First-principles data

Compound; Space group; System; Theory; Remark; Relative total energy (ferromagnetic start = 0) [meV per Mn atom]
MnBPb; P21/m; spins 90° spiral; r2SCAN; doubtful; 70.86